Relaxed structures from a DFT study of Mo(CH2CHCHCH2)3 adsorbed on Mo(110) precovered with 1.7 CH2CHCHCH2 per nm²

They can include metastable forms and reference structures, such as a clean host or a free molecule. Learned potentials proposed many of the starting structures, and made any amorphous part.

A slab (C12H18Mo100), relaxed in rev-vdW-DF2 with the first 50 atoms held:
130
Lattice="13.6343 0 0 -4.5448 12.8545 0 0 0 25" pbc="T T F"
Mo 0 0 6
Mo 2.727 0 6
Mo 5.454 0 6
Mo 8.181 0 6
Mo 10.907 0 6
Mo -0.909 2.571 6
Mo 1.818 2.571 6
Mo 4.545 2.571 6
Mo 7.272 2.571 6
Mo 9.998 2.571 6
Mo -1.818 5.142 6
Mo 0.909 5.142 6
Mo 3.636 5.142 6
Mo 6.363 5.142 6
Mo 9.089 5.142 6
Mo -2.727 7.713 6
Mo 0 7.713 6
Mo 2.727 7.713 6
Mo 5.454 7.713 6
Mo 8.181 7.713 6
Mo -3.636 10.284 6
Mo -0.909 10.284 6
Mo 1.818 10.284 6
Mo 4.545 10.284 6
Mo 7.272 10.284 6
Mo 0.909 1.286 8.226
Mo 3.636 1.286 8.226
Mo 6.363 1.286 8.226
Mo 9.089 1.286 8.226
Mo 11.816 1.286 8.226
Mo 0 3.856 8.226
Mo 2.727 3.856 8.226
Mo 5.454 3.856 8.226
Mo 8.181 3.856 8.226
Mo 10.907 3.856 8.226
Mo -0.909 6.427 8.226
Mo 1.818 6.427 8.226
Mo 4.545 6.427 8.226
Mo 7.272 6.427 8.226
Mo 9.999 6.427 8.226
Mo -1.818 8.998 8.226
Mo 0.909 8.998 8.226
Mo 3.636 8.998 8.226
Mo 6.363 8.998 8.226
Mo 9.089 8.998 8.226
Mo -2.727 11.569 8.226
Mo 0 11.569 8.226
Mo 2.727 11.569 8.226
Mo 5.454 11.569 8.226
Mo 8.181 11.569 8.226
Mo 8.174 -0.001 10.444
Mo -0.9 2.569 10.444
Mo 1.831 2.6 10.439
Mo 9.094 5.133 10.409
Mo 8.181 7.699 10.438
Mo 0.896 12.833 10.44
Mo 2.721 0.001 10.454
Mo 4.545 2.571 10.459
Mo 7.288 2.573 10.457
Mo 10.018 2.575 10.461
Mo -1.808 5.13 10.47
Mo 3.649 5.137 10.48
Mo 6.359 5.123 10.464
Mo 0.906 5.16 10.456
Mo -2.724 7.729 10.453
Mo -0.011 7.715 10.485
Mo 2.732 7.717 10.46
Mo 5.46 7.716 10.466
Mo -3.626 10.3 10.468
Mo -0.909 10.317 10.454
Mo 1.814 10.269 10.45
Mo 4.545 10.296 10.466
Mo 7.269 10.256 10.453
Mo 6.351 12.844 10.462
Mo 9.071 12.847 10.453
Mo 1.007 1.284 12.53
Mo 6.259 1.288 12.538
Mo 10.027 6.325 12.521
Mo 3.635 1.289 12.609
Mo 8.141 3.839 12.627
Mo 10.882 3.823 12.608
Mo -0.025 3.86 12.637
Mo 2.744 3.865 12.586
Mo 1.815 6.431 12.605
Mo 4.542 6.45 12.605
Mo 7.262 6.471 12.612
Mo 0.939 9.011 12.591
Mo 3.664 8.989 12.607
Mo 6.346 9.053 12.623
Mo -0.025 11.558 12.57
Mo 2.752 11.577 12.624
Mo 5.507 11.584 12.613
Mo 8.225 11.605 12.648
Mo 9.043 1.238 12.702
Mo 11.874 1.324 12.712
Mo 5.479 3.919 12.704
Mo -0.856 6.461 12.696
Mo 9.063 8.924 12.695
Mo -1.826 8.955 12.66
Mo -2.74 11.49 12.683
C -0.191 0.72 14.435
C 7.482 1.852 14.422
C 12.205 2.87 14.447
C 10.157 7.658 14.417
C 7.721 8.124 14.433
C 4.176 12.559 14.436
H 6.54 1.178 14.517
H 0.752 1.391 14.519
H 9.827 6.548 14.503
C 7.162 3.297 14.583
H 7.523 7.01 14.637
C -2.005 7.819 14.587
H 3.189 12.006 14.642
C 9.214 12.13 14.596
H -0.442 3.42 14.66
C 8.654 1.125 14.845
C 9.084 8.53 14.838
C 12.27 1.447 14.852
H 6.085 3.441 14.87
H -1.525 6.838 14.857
H -3.346 11.979 14.885
H 11.406 3.437 14.971
H 6.92 8.693 14.952
H 4.974 11.988 14.957
H 7.762 3.87 15.311
H -1.654 8.557 15.327
H 8.599 11.562 15.317
H 9.245 9.346 15.548
H 11.559 1.027 15.569
H 9.364 1.545 15.562

A slab (C12H18Mo100), relaxed in rev-vdW-DF2 with the first 50 atoms held:
130
Lattice="13.6343 0 0 -4.5448 12.8545 0 0 0 25" pbc="T T F"
Mo 0 0 6
Mo 2.727 0 6
Mo 5.454 0 6
Mo 8.181 0 6
Mo 10.907 0 6
Mo -0.909 2.571 6
Mo 1.818 2.571 6
Mo 4.545 2.571 6
Mo 7.272 2.571 6
Mo 9.998 2.571 6
Mo -1.818 5.142 6
Mo 0.909 5.142 6
Mo 3.636 5.142 6
Mo 6.363 5.142 6
Mo 9.089 5.142 6
Mo -2.727 7.713 6
Mo 0 7.713 6
Mo 2.727 7.713 6
Mo 5.454 7.713 6
Mo 8.181 7.713 6
Mo -3.636 10.284 6
Mo -0.909 10.284 6
Mo 1.818 10.284 6
Mo 4.545 10.284 6
Mo 7.272 10.284 6
Mo 0.909 1.286 8.226
Mo 3.636 1.286 8.226
Mo 6.363 1.286 8.226
Mo 9.089 1.286 8.226
Mo 11.816 1.286 8.226
Mo 0 3.856 8.226
Mo 2.727 3.856 8.226
Mo 5.454 3.856 8.226
Mo 8.181 3.856 8.226
Mo 10.907 3.856 8.226
Mo -0.909 6.427 8.226
Mo 1.818 6.427 8.226
Mo 4.545 6.427 8.226
Mo 7.272 6.427 8.226
Mo 9.999 6.427 8.226
Mo -1.818 8.998 8.226
Mo 0.909 8.998 8.226
Mo 3.636 8.998 8.226
Mo 6.363 8.998 8.226
Mo 9.089 8.998 8.226
Mo -2.727 11.569 8.226
Mo 0 11.569 8.226
Mo 2.727 11.569 8.226
Mo 5.454 11.569 8.226
Mo 8.181 11.569 8.226
Mo 8.166 0.01 10.447
Mo 7.291 2.588 10.422
Mo 3.632 5.131 10.439
Mo -1.808 5.162 10.42
Mo -0.925 10.267 10.448
Mo 7.279 10.304 10.412
Mo 10.906 0.004 10.45
Mo 13.613 0.012 10.486
Mo 10.023 2.547 10.452
Mo -0.903 2.582 10.459
Mo 1.828 2.555 10.454
Mo 4.564 2.557 10.47
Mo 0.921 5.133 10.456
Mo 6.369 5.143 10.46
Mo 9.087 5.151 10.487
Mo 0.007 7.705 10.471
Mo 2.735 7.706 10.454
Mo 5.467 7.692 10.461
Mo 8.179 7.732 10.457
Mo 10.9 7.716 10.452
Mo -3.631 10.285 10.454
Mo 1.827 10.27 10.469
Mo 4.542 10.291 10.481
Mo 0.919 12.832 10.463
Mo -1.823 12.852 10.461
Mo 8.208 11.549 12.545
Mo 9.127 1.248 12.563
Mo 0.909 1.276 12.62
Mo 3.617 1.274 12.647
Mo 0.052 3.82 12.575
Mo 2.718 3.826 12.583
Mo 5.427 3.801 12.592
Mo 8.209 3.844 12.567
Mo -0.886 6.406 12.56
Mo 1.816 6.403 12.607
Mo 4.524 6.387 12.591
Mo 9.954 6.439 12.631
Mo 0.922 8.932 12.579
Mo -1.833 8.983 12.584
Mo 3.626 8.977 12.634
Mo 9.13 8.966 12.581
Mo -0.043 11.517 12.581
Mo 5.419 11.538 12.581
Mo -2.739 11.566 12.605
Mo 6.354 1.292 12.678
Mo 10.917 3.886 12.668
Mo 7.211 6.444 12.747
Mo 6.358 9.026 12.669
Mo 2.648 11.565 12.742
Mo 11.78 1.31 12.76
C 5.358 1.159 14.588
C 10.458 1.291 14.609
C 5.919 2.517 14.592
C 10.03 3.785 14.626
C 10.595 5.143 14.568
C 5.865 6.422 14.589
C 5.416 8.913 14.598
C 5.98 10.271 14.574
C 1.277 11.522 14.574
H 9.332 1.214 14.698
H 4.737 6.327 14.7
H 0.148 11.417 14.678
C 6.29 0.039 14.757
H 4.275 1.005 14.848
C 10.952 2.655 14.769
H 5.142 3.294 14.792
H 9.826 5.934 14.779
C 6.344 7.791 14.76
H 5.205 11.052 14.773
H 8.961 3.65 14.908
H 4.336 8.763 14.863
H 11.512 5.334 15.141
H 6.814 2.685 15.208
H 6.308 5.651 15.233
H 6.889 10.45 15.164
H 1.715 10.748 15.216
H 10.894 0.516 15.253
H 7.152 0.208 15.414
H 11.85 2.813 15.376
H 7.224 7.959 15.39

A slab (C12H18Mo100), relaxed in rev-vdW-DF2 with the first 50 atoms held:
130
Lattice="13.6343 0 0 -4.5448 12.8545 0 0 0 25" pbc="T T F"
Mo 0 0 6
Mo 2.727 0 6
Mo 5.454 0 6
Mo 8.181 0 6
Mo 10.907 0 6
Mo -0.909 2.571 6
Mo 1.818 2.571 6
Mo 4.545 2.571 6
Mo 7.272 2.571 6
Mo 9.998 2.571 6
Mo -1.818 5.142 6
Mo 0.909 5.142 6
Mo 3.636 5.142 6
Mo 6.363 5.142 6
Mo 9.089 5.142 6
Mo -2.727 7.713 6
Mo 0 7.713 6
Mo 2.727 7.713 6
Mo 5.454 7.713 6
Mo 8.181 7.713 6
Mo -3.636 10.284 6
Mo -0.909 10.284 6
Mo 1.818 10.284 6
Mo 4.545 10.284 6
Mo 7.272 10.284 6
Mo 0.909 1.286 8.226
Mo 3.636 1.286 8.226
Mo 6.363 1.286 8.226
Mo 9.089 1.286 8.226
Mo 11.816 1.286 8.226
Mo 0 3.856 8.226
Mo 2.727 3.856 8.226
Mo 5.454 3.856 8.226
Mo 8.181 3.856 8.226
Mo 10.907 3.856 8.226
Mo -0.909 6.427 8.226
Mo 1.818 6.427 8.226
Mo 4.545 6.427 8.226
Mo 7.272 6.427 8.226
Mo 9.999 6.427 8.226
Mo -1.818 8.998 8.226
Mo 0.909 8.998 8.226
Mo 3.636 8.998 8.226
Mo 6.363 8.998 8.226
Mo 9.089 8.998 8.226
Mo -2.727 11.569 8.226
Mo 0 11.569 8.226
Mo 2.727 11.569 8.226
Mo 5.454 11.569 8.226
Mo 8.181 11.569 8.226
Mo 8.162 -0.001 10.443
Mo -0.894 2.57 10.45
Mo 10.003 2.594 10.439
Mo 9.098 5.13 10.418
Mo 0.922 5.166 10.443
Mo 8.183 7.705 10.443
Mo -0.9 10.311 10.442
Mo 1.816 10.268 10.448
Mo 0.889 12.835 10.436
Mo 6.333 12.84 10.447
Mo 9.075 12.848 10.447
Mo 2.703 0.016 10.472
Mo 1.81 2.596 10.451
Mo 4.535 2.573 10.465
Mo 7.283 2.574 10.463
Mo -1.799 5.136 10.481
Mo 3.65 5.134 10.474
Mo 6.361 5.124 10.468
Mo -2.723 7.734 10.456
Mo -0.008 7.721 10.48
Mo 2.739 7.721 10.458
Mo 5.465 7.719 10.465
Mo -3.619 10.302 10.456
Mo 4.544 10.296 10.471
Mo 7.281 10.265 10.464
Mo 6.246 1.294 12.542
Mo 11.75 1.304 12.524
Mo 10.036 6.331 12.535
Mo 3.615 1.318 12.607
Mo 2.713 3.847 12.594
Mo 8.146 3.842 12.631
Mo 1.817 6.425 12.586
Mo 4.543 6.442 12.607
Mo 7.271 6.486 12.612
Mo -1.815 8.968 12.65
Mo 0.946 9.019 12.591
Mo 3.666 8.983 12.606
Mo 6.345 9.052 12.635
Mo -2.699 11.546 12.611
Mo -0.013 11.566 12.563
Mo 2.75 11.582 12.63
Mo 5.484 11.57 12.615
Mo 8.198 11.604 12.629
Mo 0.876 1.249 12.719
Mo 9.037 1.248 12.701
Mo -0.034 3.86 12.661
Mo 5.484 3.929 12.705
Mo 10.922 3.879 12.672
Mo -0.842 6.483 12.693
Mo 9.078 8.954 12.698
C 12.945 1.836 14.436
C 7.475 1.869 14.427
C 10.17 7.681 14.419
C 7.732 8.133 14.432
C -4.014 12.539 14.436
C 4.153 12.561 14.437
H 6.527 1.202 14.518
H 12.005 1.157 14.505
H 9.842 6.569 14.51
C -1.018 3.28 14.601
C 7.159 3.314 14.585
H 7.544 7.019 14.64
C -1.993 7.842 14.588
H 3.162 12.016 14.647
H 8.626 11.999 14.645
C 8.641 1.128 14.847
C 9.093 8.549 14.841
C 0.477 1.101 14.862
H 11.533 3.414 14.868
H 6.077 3.457 14.861
H -1.513 6.868 14.875
H -3.212 11.96 14.944
H 6.928 8.699 14.951
H 4.948 11.988 14.96
H -0.432 3.851 15.341
H 7.752 3.89 15.316
H -1.642 8.596 15.313
H 1.197 1.508 15.576
H 9.364 1.538 15.557
H 9.245 9.36 15.558

A slab (C12H18Mo100), relaxed in rev-vdW-DF2 with the first 50 atoms held:
130
Lattice="13.6343 0 0 -4.5448 12.8545 0 0 0 25" pbc="T T F"
Mo 0 0 6
Mo 2.727 0 6
Mo 5.454 0 6
Mo 8.181 0 6
Mo 10.907 0 6
Mo -0.909 2.571 6
Mo 1.818 2.571 6
Mo 4.545 2.571 6
Mo 7.272 2.571 6
Mo 9.998 2.571 6
Mo -1.818 5.142 6
Mo 0.909 5.142 6
Mo 3.636 5.142 6
Mo 6.363 5.142 6
Mo 9.089 5.142 6
Mo -2.727 7.713 6
Mo 0 7.713 6
Mo 2.727 7.713 6
Mo 5.454 7.713 6
Mo 8.181 7.713 6
Mo -3.636 10.284 6
Mo -0.909 10.284 6
Mo 1.818 10.284 6
Mo 4.545 10.284 6
Mo 7.272 10.284 6
Mo 0.909 1.286 8.226
Mo 3.636 1.286 8.226
Mo 6.363 1.286 8.226
Mo 9.089 1.286 8.226
Mo 11.816 1.286 8.226
Mo 0 3.856 8.226
Mo 2.727 3.856 8.226
Mo 5.454 3.856 8.226
Mo 8.181 3.856 8.226
Mo 10.907 3.856 8.226
Mo -0.909 6.427 8.226
Mo 1.818 6.427 8.226
Mo 4.545 6.427 8.226
Mo 7.272 6.427 8.226
Mo 9.999 6.427 8.226
Mo -1.818 8.998 8.226
Mo 0.909 8.998 8.226
Mo 3.636 8.998 8.226
Mo 6.363 8.998 8.226
Mo 9.089 8.998 8.226
Mo -2.727 11.569 8.226
Mo 0 11.569 8.226
Mo 2.727 11.569 8.226
Mo 5.454 11.569 8.226
Mo 8.181 11.569 8.226
Mo 2.739 0.022 10.425
Mo 8.168 0.003 10.449
Mo 1.819 2.566 10.445
Mo 7.291 2.59 10.43
Mo -1.801 5.16 10.417
Mo 8.161 7.703 10.44
Mo -0.929 10.295 10.449
Mo 0 0.004 10.488
Mo 10.029 2.54 10.454
Mo -0.9 2.579 10.458
Mo 4.564 2.565 10.475
Mo 0.916 5.135 10.454
Mo 3.637 5.139 10.452
Mo 6.359 5.144 10.458
Mo 9.107 5.13 10.467
Mo -0.017 7.723 10.49
Mo 2.727 7.705 10.45
Mo 5.447 7.72 10.458
Mo 10.901 7.72 10.457
Mo 1.824 10.271 10.459
Mo 4.529 10.299 10.479
Mo 7.27 10.282 10.45
Mo 10.002 10.267 10.462
Mo 0.933 12.832 10.458
Mo 6.381 12.839 10.46
Mo 9.121 1.241 12.557
Mo 0.878 1.279 12.639
Mo 3.657 1.279 12.578
Mo 0.056 3.826 12.579
Mo 5.412 3.848 12.643
Mo 8.208 3.848 12.579
Mo 2.733 3.856 12.585
Mo -0.882 6.403 12.554
Mo 1.828 6.421 12.608
Mo 4.53 6.414 12.609
Mo 7.242 6.41 12.576
Mo 9.962 6.387 12.572
Mo 0.921 8.945 12.577
Mo 3.625 8.973 12.601
Mo 6.338 8.973 12.604
Mo 9.048 8.95 12.587
Mo 0.018 11.517 12.55
Mo 5.459 11.511 12.576
Mo 8.164 11.548 12.632
Mo 6.367 1.301 12.681
Mo 10.922 3.87 12.666
Mo -1.891 9.014 12.734
Mo -2.741 11.595 12.686
Mo 11.769 1.289 12.764
Mo 2.665 11.568 12.757
C 5.399 1.17 14.61
C 10.443 1.288 14.606
C 5.951 2.532 14.591
C 10.019 3.782 14.62
C 10.579 5.141 14.562
C 10.391 8.955 14.574
C -3.736 11.44 14.592
C 1.325 11.537 14.598
C -3.176 12.8 14.599
H 9.317 1.212 14.692
H 9.265 8.832 14.686
H 0.201 11.434 14.677
C 6.335 0.054 14.771
H 0.595 0.734 14.792
C 10.94 2.653 14.766
H 5.174 3.314 14.796
H 9.799 5.916 14.768
C -2.793 10.33 14.761
H 8.817 11.275 14.848
H 4.323 1.02 14.866
H 8.948 3.65 14.9
H 11.495 5.336 15.137
H 2.254 0.114 15.226
H 6.847 2.711 15.2
H -2.78 8.189 15.21
H 1.766 10.764 15.239
H 10.869 0.51 15.252
H 7.21 0.227 15.407
H 11.831 2.812 15.383
H -1.931 10.507 15.415

A slab (C24H36Mo101), relaxed in rev-vdW-DF2 with the first 50 atoms held:
161
Lattice="13.6343 0 0 -4.5448 12.8545 0 0 0 25" pbc="T T F"
Mo 0 0 6
Mo 2.727 0 6
Mo 5.454 0 6
Mo 8.181 0 6
Mo 10.907 0 6
Mo -0.909 2.571 6
Mo 1.818 2.571 6
Mo 4.545 2.571 6
Mo 7.272 2.571 6
Mo 9.998 2.571 6
Mo -1.818 5.142 6
Mo 0.909 5.142 6
Mo 3.636 5.142 6
Mo 6.363 5.142 6
Mo 9.089 5.142 6
Mo -2.727 7.713 6
Mo 0 7.713 6
Mo 2.727 7.713 6
Mo 5.454 7.713 6
Mo 8.181 7.713 6
Mo -3.636 10.284 6
Mo -0.909 10.284 6
Mo 1.818 10.284 6
Mo 4.545 10.284 6
Mo 7.272 10.284 6
Mo 0.909 1.286 8.226
Mo 3.636 1.286 8.226
Mo 6.363 1.286 8.226
Mo 9.089 1.286 8.226
Mo 11.816 1.286 8.226
Mo 0 3.856 8.226
Mo 2.727 3.856 8.226
Mo 5.454 3.856 8.226
Mo 8.181 3.856 8.226
Mo 10.907 3.856 8.226
Mo -0.909 6.427 8.226
Mo 1.818 6.427 8.226
Mo 4.545 6.427 8.226
Mo 7.272 6.427 8.226
Mo 9.999 6.427 8.226
Mo -1.818 8.998 8.226
Mo 0.909 8.998 8.226
Mo 3.636 8.998 8.226
Mo 6.363 8.998 8.226
Mo 9.089 8.998 8.226
Mo -2.727 11.569 8.226
Mo 0 11.569 8.226
Mo 2.727 11.569 8.226
Mo 5.454 11.569 8.226
Mo 8.181 11.569 8.226
Mo 2.725 0.003 10.438
Mo 5.445 0.001 10.44
Mo 10.896 0.01 10.431
Mo 1.818 2.577 10.44
Mo 7.259 2.558 10.439
Mo 11.818 5.127 10.442
Mo -2.703 7.721 10.418
Mo 0.008 7.7 10.45
Mo 8.193 7.719 10.444
Mo 1.815 10.28 10.445
Mo 9.994 10.283 10.434
Mo 8.186 -0.001 10.486
Mo -0.903 2.575 10.472
Mo 4.54 2.566 10.454
Mo 10.003 2.565 10.472
Mo 0.917 5.141 10.451
Mo 6.36 5.134 10.453
Mo 9.076 5.134 10.452
Mo 3.643 5.152 10.473
Mo 2.745 7.723 10.458
Mo 5.468 7.702 10.478
Mo -0.914 10.286 10.469
Mo 4.54 10.278 10.476
Mo 7.243 10.284 10.466
Mo -4.541 12.852 10.464
Mo 10.098 6.418 12.532
Mo 0.97 1.295 12.643
Mo 3.666 1.298 12.578
Mo -0.01 3.835 12.594
Mo 2.742 3.906 12.597
Mo 8.252 3.873 12.625
Mo -0.89 6.408 12.607
Mo 4.49 6.427 12.633
Mo -1.828 9.034 12.587
Mo 3.724 9.008 12.625
Mo 6.389 8.957 12.613
Mo 9.104 8.957 12.586
Mo -0.038 11.533 12.593
Mo 2.633 11.573 12.563
Mo 8.155 11.595 12.618
Mo 6.307 1.249 12.682
Mo 9.063 1.214 12.655
Mo 11.847 1.294 12.652
Mo 10.848 3.814 12.675
Mo 5.535 3.869 12.68
Mo 1.744 6.44 12.693
Mo 7.332 6.47 12.696
Mo 0.94 8.994 12.679
Mo -2.782 11.611 12.675
Mo 5.501 11.567 12.776
C -0.284 2.134 14.337
C 3.827 10.794 14.336
C 4.216 4.54 14.445
C 8.879 5.865 14.427
C 7.691 8.041 14.428
C -0.391 9.662 14.448
H 9.832 6.529 14.505
C 9.422 11.523 14.502
H 8.539 0.58 14.577
C 4.962 1.375 14.601
H 12.243 1.881 14.628
C 9.193 4.42 14.606
C 0.451 6.529 14.626
H 8.705 8.545 14.622
H 2.822 11.346 14.554
H 8.18 11.515 14.588
C 9.6 0.11 14.685
H 3.862 1.606 14.701
H 3.234 4.019 14.694
H -0.657 6.703 14.746
H -1.349 9.116 14.712
C -3.34 12.728 14.679
H -0.169 3.172 14.763
H 4.142 5.6 14.799
C 7.721 6.62 14.845
H 3.752 9.763 14.774
H -0.487 10.726 14.781
C 5.801 2.534 14.863
C 5.441 3.911 14.92
H 10.279 4.291 14.871
C 1.26 7.716 14.863
C 0.861 9.085 14.915
C 4.947 11.538 14.911
C 0.752 1.268 15
H 6.913 8.63 14.962
H 9.717 10.664 15.117
H 5.209 0.482 15.191
H 0.739 5.65 15.218
H 6.781 2.322 15.309
H 2.249 7.537 15.302
H -2.454 12.522 15.301
H 10.449 1.949 15.39
H 8.619 3.857 15.364
H 6.172 4.564 15.397
H 1.564 9.77 15.394
C 10.49 0.874 15.638
H 1.496 1.829 15.571
H 7.024 6.261 15.608
H 5.589 11.063 15.658
Mo 12.647 0.239 15.785
H 10.041 0.788 16.646
H 7.922 10.392 17.011
C 8.29 11.389 17.27
C -0.047 1.211 17.614
H 0.181 2.28 17.581
H 9.328 11.397 17.622
C 7.349 12.326 17.771
H 0.807 0.583 17.892
C 12.267 0.828 17.947
H 6.293 12.058 17.857
H 11.497 1.57 18.172

A slab (C24H36Mo101), relaxed in rev-vdW-DF2 with the first 50 atoms held:
161
Lattice="13.6343 0 0 -4.5448 12.8545 0 0 0 25" pbc="T T F"
Mo 0 0 6
Mo 2.727 0 6
Mo 5.454 0 6
Mo 8.181 0 6
Mo 10.907 0 6
Mo -0.909 2.571 6
Mo 1.818 2.571 6
Mo 4.545 2.571 6
Mo 7.272 2.571 6
Mo 9.998 2.571 6
Mo -1.818 5.142 6
Mo 0.909 5.142 6
Mo 3.636 5.142 6
Mo 6.363 5.142 6
Mo 9.089 5.142 6
Mo -2.727 7.713 6
Mo 0 7.713 6
Mo 2.727 7.713 6
Mo 5.454 7.713 6
Mo 8.181 7.713 6
Mo -3.636 10.284 6
Mo -0.909 10.284 6
Mo 1.818 10.284 6
Mo 4.545 10.284 6
Mo 7.272 10.284 6
Mo 0.909 1.286 8.226
Mo 3.636 1.286 8.226
Mo 6.363 1.286 8.226
Mo 9.089 1.286 8.226
Mo 11.816 1.286 8.226
Mo 0 3.856 8.226
Mo 2.727 3.856 8.226
Mo 5.454 3.856 8.226
Mo 8.181 3.856 8.226
Mo 10.907 3.856 8.226
Mo -0.909 6.427 8.226
Mo 1.818 6.427 8.226
Mo 4.545 6.427 8.226
Mo 7.272 6.427 8.226
Mo 9.999 6.427 8.226
Mo -1.818 8.998 8.226
Mo 0.909 8.998 8.226
Mo 3.636 8.998 8.226
Mo 6.363 8.998 8.226
Mo 9.089 8.998 8.226
Mo -2.727 11.569 8.226
Mo 0 11.569 8.226
Mo 2.727 11.569 8.226
Mo 5.454 11.569 8.226
Mo 8.181 11.569 8.226
Mo 2.724 -0.001 10.437
Mo 5.458 0.003 10.441
Mo 10.897 0.012 10.428
Mo 1.825 2.583 10.45
Mo 0.911 5.143 10.45
Mo 6.359 5.138 10.397
Mo 9.094 5.125 10.444
Mo -2.724 7.718 10.431
Mo 5.446 7.723 10.449
Mo 8.201 7.72 10.447
Mo -3.626 10.29 10.428
Mo 1.819 10.276 10.445
Mo 0.003 0.003 10.46
Mo 8.181 0.009 10.505
Mo -0.897 2.571 10.463
Mo 4.561 2.558 10.466
Mo 7.267 2.575 10.473
Mo 10.004 2.561 10.465
Mo 3.64 5.147 10.483
Mo 11.805 5.14 10.455
Mo -0.006 7.703 10.455
Mo 2.735 7.719 10.463
Mo -0.911 10.284 10.464
Mo 4.544 10.27 10.483
Mo 7.249 10.286 10.479
Mo 3.653 1.245 12.544
Mo 7.234 6.43 12.473
Mo 0.959 1.291 12.643
Mo 11.837 1.305 12.642
Mo -0.014 3.831 12.597
Mo 8.23 3.844 12.616
Mo 2.729 3.872 12.616
Mo 10.886 3.869 12.599
Mo -0.901 6.419 12.607
Mo 4.506 6.434 12.634
Mo 9.072 8.928 12.614
Mo -1.855 9.014 12.593
Mo 3.728 9.018 12.625
Mo -0.027 11.519 12.585
Mo 2.641 11.574 12.558
Mo 8.174 11.605 12.605
Mo 9.074 1.232 12.684
Mo 5.46 3.906 12.699
Mo 1.768 6.399 12.692
Mo 10.004 6.392 12.722
Mo 0.94 8.989 12.677
Mo 6.434 9.012 12.674
Mo -2.79 11.6 12.666
Mo 6.293 1.298 12.758
Mo 5.498 11.581 12.771
C -0.302 2.142 14.331
C 3.845 10.793 14.33
C 8.412 6.985 14.427
C 9.645 4.835 14.47
H 7.489 6.304 14.468
C -0.395 9.64 14.45
C 9.429 11.549 14.516
H 8.563 0.574 14.594
C 4.922 1.277 14.588
H 12.23 1.87 14.623
C 4.409 3.751 14.578
C 4.965 5.107 14.604
C 0.421 6.511 14.608
C 8.068 8.421 14.58
H 2.846 11.35 14.553
H 8.206 11.532 14.594
C 9.627 0.098 14.695
H 3.796 1.157 14.654
H 8.655 4.294 14.667
H -0.686 6.706 14.725
H -1.356 9.091 14.703
C -3.341 12.756 14.686
C 5.349 2.654 14.79
H -0.199 3.183 14.755
H 3.31 3.583 14.783
H 4.191 5.901 14.77
H 6.976 8.54 14.832
H 3.766 9.758 14.76
H -0.495 10.699 14.789
C 9.582 6.263 14.862
C 1.242 7.687 14.858
C 0.852 9.056 14.918
C 4.974 11.525 14.908
C 0.751 1.298 14.994
H 10.434 4.274 15.012
H 9.743 10.692 15.121
H 5.372 0.506 15.227
H 0.694 5.626 15.197
H 5.833 5.27 15.257
H 2.226 7.496 15.304
H 8.634 8.988 15.34
H -2.451 12.555 15.304
H 10.446 1.932 15.448
H 6.203 2.847 15.449
H 1.562 9.736 15.395
H 1.499 1.873 15.546
H 10.288 6.684 15.583
C 10.507 0.851 15.667
H 5.612 11.044 15.655
Mo 12.678 0.264 15.825
H 10.057 0.727 16.67
H 8.107 10.456 17.143
C 8.422 11.48 17.362
H 0.09 2.432 17.529
C -0.073 1.353 17.605
H 9.459 11.558 17.709
C 7.43 12.377 17.838
H 0.819 0.791 17.906
H 6.391 12.05 17.939
C 12.267 0.904 17.963
H 11.456 1.606 18.166
